At the r2SCAN+U level, Mg1 O12 V5 [P1] shows a high-frequency edge of the phonon DOS of 1014 cm-1, a frequency of the highest longitudinal optical (LO) mode at the Γ point of 1007 cm-1, a mean phonon frequency of 399 cm-1, a first-moment Debye temperature of 765 K, a largest gap in the vibrational density of states (VDOS) of 63 cm-1 and a vibrational zero-point energy of 74.1 meV atom⁻¹.
According to r2SCAN, Cr2 S4 V1 [Cm] (remark: without LO-TO splitting) has an ω_max(Γ) of 376 cm-1.